formula & space group & theory & real part ε_1 of the complex permittivity for 633 nm light & imaginary permittivity ε″ at 633 nm \\
\hline
Au₂RhMg₅ & Pbam & r2SCAN & -14 & 16 \\
Rh₄Cu₃YO₁₂ & Im3̄ & r2SCAN+U & 15 & 5.6 \\
Bi₂Ni₂Nd & P4/nmm & r2SCAN & -1.2 & 19 \\
Ti2SnN & R3m & r2SCAN & 4.3 & 18 \\
Hf4SiTe5 & C2/m & r2SCAN+rVV10 & 6.3 & 15 \\
BiAg₂AsTe₄ & P2/m & r2SCAN+rVV10 & -8.9 & 75 \\
Al₈Pt₃Sc₃ & C2/m & r2SCAN & -0.59 & 20 \\
Nd2Fe12P7 & P-6 & r2SCAN & 1.5 & 20 \\
Y₆Sb₃TeSe₂ & C2/m & r2SCAN+rVV10 & 6.1 & 4.4 \\
In₂Pd₅Hf & I4/mmm & r2SCAN & 17 & 22 \\
Pd₄MgSr₂Ge₃ & P4̄m2 & r2SCAN & -8.1 & 10 \\
Zn₂Pd₂La & I4/mmm & r2SCAN & -5.4 & 10 \\
SnMgDy & I4/mmm & r2SCAN & 6.5 & 15 \\
In₄AgSr₅ & P4/mmm & r2SCAN & -8.1 & 9.5 \\
Pt₆PdNb & Fmmm & r2SCAN & -10 & 33 \\
In₂Mg₃Ca & C2/m & r2SCAN & -14 & 29 \\
InPt₆Mg & P4/mmm & r2SCAN & 4.0 & 31 \\
Au₄Cu₂La₃ & C2/m & r2SCAN & -9.2 & 6.8 \\
InLa₂Sb₄ & P4̄m2 & r2SCAN+rVV10 & 11 & 13 \\
YSr₅Se₆ & C2/m & r2SCAN+rVV10 & 3.6 & 0.34 \\
PtRhCa & Imma & r2SCAN & -13 & 20 \\
PtZr₃ & Pm3̄n & r2SCAN & -8.6 & 31 \\
BaFe2P2 & I4/mmm & r2SCAN & 8.5 & 18 \\
Au₄Mg₄Ba₅ & I4/m & r2SCAN & -8.6 & 12 \\